DFT results

crystal; system; method; remark; core-level In 3d5/2 binding energy (from the vacuum level of the adsorbate-free surface, calibrated to one measured line) [eV]
clean (110)-oriented InP surface; "surface In atom (bonded to 3 P, and to C of the adsorbate; 0.1 Å below the adsorbate-free surface's top heavy atom) beside reacted GaMe3 (split into C2H6Ga (on P) and CH3 (on In)), coverage = 0.68/nm2"; HSE06 ΔSCF on r2SCAN+rVV10 geometries; "its lab check passed, but had no case like this; its calibration, in a metal, may not carry over; other products may be lower"; 448.78
amorphous InGaZnO4 with 6.9 OH per nm²; "surface In atom (bonded to 4 O, and to 2 F of the adsorbate; 1.3 Å below the adsorbate-free surface's top heavy atom) beside reacted MoF6 (turned into F6MoO (with O from the slab, on In and Zn)), coverage 0.86 per nm²"; r2SCAN ΔSCF on r2SCAN+rVV10 geometries; "its lab check passed, but had no case like this; one small patch, and a learned potential made the glass; the surface is metastable, as it has a lower form; its calibration, in a metal, may not carry over; other products may be lower"; 449.88
hydroxylated bixbyite In2O3(111) surface with 3.4 bridging OH groups per nm²; "surface In atom (bonded to 5 O; 1.5 Å below the adsorbate-free surface's top heavy atom) beside the adsorbed product of the step O-H* + HfCl4 → O-HfCl3* + HCl, coverage = 0.56/nm2"; HSE06 ΔSCF on r2SCAN+rVV10 geometries; "its lab check passed, but had no case like this; its calibration, in a metal, may not carry over; the product may have lower forms"; 448.80
hydroxylated α-cristobalite SiO2(101) (single silanols, 4.9 OH/nm²); "In atom (in C5H14InO; bonded to 2 C and O, and to O of the surface) of reacted InMe2(OiPr) (turned into C5H14InO (with H from the slab, on O)), coverage = 0.61/nm2"; PBEsol ΔSCF on r2SCAN+rVV10 geometries; "its lab check passed, but had no case like this; its calibration, in a metal, may not carry over; other products may be lower"; 450.40